{"compound": "freestanding Hf₀.₅Zr₀.₅O₂ membrane with (001) faces and 6 cation layers, derived from the monoclinic P21/c polymorph", "system": "Hf and Zr in alternate planes, 2×1 cell, bare, doped with 1 Be for Hf and 1 O vacancy per 53 Å² cell, dopants in the second cation layer at the face with the lower vacuum level before doping", "method": "one-shot HSE06 on r²SCAN+rVV10 orbitals and geometries", "remark": "not checked against measurements", "E_sol per Be (wurtzite BeO → monoclinic HfO₂) [eV per Be]": 1.539}
{"compound": "a free-standing (100) film of 6 cation layers cut from polar orthorhombic (Pca21) HfO2", "system": "polar axis c, 1×2 cell, bare, doped with 1 Be for Hf and 1 O vacancy per 51 Å² cell, dopants in the second cation layer", "method": "LDA on r²SCAN+rVV10 geometries", "remark": "not checked against measurements", "E_sol per Be (wurtzite BeO → monoclinic HfO₂) [eV per Be]": 1.316, "doping-induced change in the vacuum level difference (dopant-side surface minus opposite surface) [eV]": 0.15}
{"compound": "a free-standing (001) film of 6 cation layers cut from monoclinic (P21/c) ZrO2", "system": "2×1 cell, bare, doped with 1 Be for Zr and 1 O vacancy per 54 Å² cell, dopants in the outermost cation layer", "method": "r²SCAN on r²SCAN+rVV10 geometries", "remark": "not checked against measurements", "E_sol per Be (wurtzite BeO → monoclinic ZrO₂) [eV per Be]": 0.633, "doping-induced change in the vacuum level difference (dopant-side surface minus opposite surface) [eV]": -0.29}